rhombohedral FeZr2(PO4)3 [R-3c, No. 167] was studied in r2SCAN+U (remark: the magnetic order is undecided), where its maximum atomic magnetic moment μ_max equals 2.90 Bohr magnetons, its saturation magnetization equals 0.14 T and its magnetic energy difference ΔE = E_other − E_FM (lowest-energy other order) equals 0.0 meV per magnetic atom.
CePd6O8 [Cmmm] was studied in r2SCAN (remark: the magnetic order is undecided), where its maximum atomic magnetic moment μ_max equals 0.26 Bohr magnetons, its saturation magnetization equals 0.01 T and its magnetic energy difference ΔE = E_other − E_FM (lowest-energy other order) equals 0.0 meV per magnetic atom.
Within r2SCAN, B2 CoGa [Pm-3m] is found to have a maximum atomic magnetic moment μ_max of 0.72 Bohr magnetons, a saturation magnetization of 0.00 T, a Fermi-level spin polarization magnitude of 0.00 % and a magnetic energy difference ΔE = E_other − E_FM (lowest-energy other order) of -39 meV per magnetic atom.
Within r2SCAN+U, monoclinic NbWO5 [C2/c, No. 15] is found to have a maximum atomic magnetic moment μ_max of 0.42 Bohr magnetons, a saturation magnetization of 0.00 T and a magnetic energy difference ΔE = E_other − E_FM (lowest-energy other order) of -1 meV per magnetic atom.
rhombohedral Co3AlO6 [R3, No. 146] was studied in r2SCAN, where its maximum atomic magnetic moment μ_max equals 2.75 Bohr magnetons and its saturation magnetization equals 0.53 T.
cubic CaHo6FeNi8Sb8 [F-43m, No. 216] was studied in r2SCAN (remark: 4f moments left out; the magnetic order is undecided), where its maximum atomic magnetic moment μ_max equals 3.43 Bohr magnetons, its saturation magnetization equals 0.00 T, its Fermi-level spin polarization magnitude equals 0.00 % and its magnetic energy difference ΔE = E_other − E_FM (lowest-energy other order) equals -3 meV per magnetic atom.
orthorhombic BaPr2Cu2 [Cmmm, No. 65] was studied in r2SCAN+rVV10 (remark: 4f moments left out; the magnetic order is undecided), where its maximum atomic magnetic moment μ_max equals 0.07 Bohr magnetons, its saturation magnetization equals 0.02 T and its Fermi-level spin polarization magnitude equals 17 %.
Mn2TaAl [Fm-3m] was studied in r2SCAN, where its maximum atomic magnetic moment μ_max equals 2.97 Bohr magnetons, its saturation magnetization equals 0.92 T, its Fermi-level spin polarization magnitude equals 7 % and its magnetic energy difference ΔE = E_other − E_FM (lowest-energy other order) equals 108 meV per magnetic atom.